DFT results

Task: estimate the SevenNet-l3i5 (machine-learned potential) result for NbRu (P4/nmm, No. 129).
Answer: elastic stiffness constant C$_{44}$ 49.19 GPa, ν$_H$ 0.407, longitudinal sound speed in the polycrystalline material 5.160 km/s, transverse elastic wave velocity in the polycrystal 2.040 km/s and Θ$_D$ (elastic) 271.8 K